DFT results

Compound; Symmetry; Method; Result; observed
MnCoPtAl; P4/nmm; r2SCAN; "ρ 10.68 g/cc; cohesive energy (E_coh) 4.99 eV/atom; density of states at the Fermi energy 0.225 per eV per atom"; -
SrFe2O4; I422; r²SCAN+U; "ρ 4.31 g/cc; signed distance to the hull of all other phases (positive above) 212 meV atom⁻¹"; -
Ti30WMo6N39; C2/m, no. 12; r2SCAN; "ρ 6.15 g/cc; cohesive energy (E_coh) 6.47 eV/atom; density of states at the Fermi energy 0.40 per eV per atom"; -
metaarsenic acid; C2/c, no. 15; rev-vdW-DF2; "ρ 4.23 g/cc; signed distance to the hull of all other phases (positive above) 9 meV atom⁻¹"; -
Sc2Pt3Bi; P4/mmm, no. 123; r2SCAN; "ρ 12.81 g/cc; cohesive energy (E_coh) 5.53 eV/atom; density of states at the Fermi energy 0.313 per eV per atom"; -
LiNi2Si4; R-3m, no. 166; r2SCAN; "ρ 3.88 g/cc; signed distance to the hull of all other phases (positive above) 119 meV atom⁻¹; cohesive energy (E_coh) 4.49 eV/atom; density of states at the Fermi energy 0.26 per eV per atom"; -
Sc3AlC3; Pnma; r2SCAN; "ρ 3.68 g/cc; signed distance to the hull of all other phases (positive above) 22 meV atom⁻¹; cohesive energy (E_coh) 6.10 eV/atom"; -
Cr3B4; Immm; r2SCAN; "ρ 5.77 g/cc; signed distance to the hull of all other phases (positive above) 11 meV atom⁻¹; cohesive energy (E_coh) 5.41 eV/atom; density of states at the Fermi energy 0.44 per eV per atom"; density = 5.76 g/cm³ (orthorhombic)
Y7HfB16; P6/mmm, no. 191; r2SCAN; "ρ 5.69 g/cc; signed distance to the hull of all other phases (positive above) 18 meV atom⁻¹; cohesive energy (E_coh) 6.26 eV/atom; density of states at the Fermi energy 0.28 per eV per atom"; -
Ca3Al2P4; C2/c, no. 15; r2SCAN; "ρ 2.47 g/cc; signed distance to the hull of all other phases (positive above) -35 meV atom⁻¹; cohesive energy (E_coh) 4.19 eV/atom"; density = 2.474 g/cm³ (monoclinic, 200 K, calculated from X-ray cell)
ordered Ta0.5Nb0.5O2; C2/m, no. 12; r2SCAN; "ρ 6.90 g/cc; signed distance to the hull of all other phases (positive above) 58 meV atom⁻¹; cohesive energy (E_coh) 7.11 eV/atom"; -
Ca8Hf3GeO16; P21/m, no. 11; r2SCAN; "ρ 5.38 g/cc; signed distance to the hull of all other phases (positive above) 30 meV atom⁻¹; cohesive energy (E_coh) 6.36 eV/atom"; -
Pd3As2; Ibam; r2SCAN; "ρ 9.33 g/cc; signed distance to the hull of all other phases (positive above) 17 meV atom⁻¹; cohesive energy (E_coh) 3.96 eV/atom; density of states at the Fermi energy 0.38 per eV per atom"; -
ZrNiGe; P-62m; r²SCAN+rVV10; "ρ 7.98 g/cc; signed distance to the hull of all other phases (positive above) 86 meV atom⁻¹; cohesive energy (E_coh) 5.75 eV/atom; density of states at the Fermi energy 0.51 per eV per atom"; -
titanium dioxide; C2/m, no. 12; r2SCAN; "ρ 3.44 g/cc; signed distance to the hull of all other phases (positive above) 80 meV atom⁻¹; cohesive energy (E_coh) 6.70 eV/atom"; TiO2 (phase not stated): density = 4.1 g/cm³, cohesive energy = 6.59 eV per atom (atomization enthalpy at 298 K, from measured heats, thermochemical cycle)
MgCd15Zn16Te31S; Cm, no. 8; HSEsol; ρ 5.74 g/cc; -